First-principles data

Within optB86b-vdW, a (110)-oriented film of MgSc2Ir (about 9 Å thick (on the ordered crystal's own axes)) is found to have an E_vac − EF of 3.72 eV.
A 2D slab of NbMo2Se4Te2 in #8 (2 layers) was studied in r2SCAN meta-GGA, where its E_vac − EF equals 5.42 eV.
Within r2SCAN meta-GGA, a (0001)-oriented film of HfPd3 (about 12 Å thick, with Pt for the outermost Pd) is found to have an E_vac − EF of 5.20 eV.
The (010) face of Zr2ZnSi in #38 (9.5 Å film) was studied in r2SCAN meta-GGA, where its E_vac − EF equals 3.81 eV.
The (101) face of Mg2TiAu3 in #123 (9.1 Å film) was studied in r2SCAN meta-GGA, where its E_vac − EF equals 3.86 eV.
A phosphorus dopant on a selenium site (PSe) (6-fold site) in a sheet of Bi2Se2Te (1 in 14) was studied in r2SCAN+rVV10 (remark: doubtful), where its E_vac − EF equals 5.57 eV.
A neutral sulfur monovacancy (VS) (site 2 of 7) in a sheet of ordered HfS1.75Se0.25 (36-atom cell) was studied in DFT (PBEsol), where its E_vac − EF equals 4.94 eV.
Within EV93, the (110) face of VMn2Zn in #123 (8.2 Å film) (remark: doubtful) is found to have an E_vac − EF of 4.36 eV.
The (110) surface of MgRhCuSn in F-43m (8.9 Å film) was studied in BEEF-vdW, where its E_vac − EF equals 4.23 eV.
The (11-20) face of LaSc2NO2 in #164 (6.4 Å film) was studied in r2SCAN meta-GGA, where its E_vac − EF equals 2.61 eV.
A (110) film of Sc2RuSn (about 9 Å thick (on the ordered crystal's own axes), with Fe for the outermost Ru) was studied in DFT (PBEsol), where its E_vac − EF equals 3.88 eV.
The (100) face of CaIrNiP2 in #119 (9.9 Å film) was studied in r2SCAN+rVV10, where its E_vac − EF equals 4.03 eV.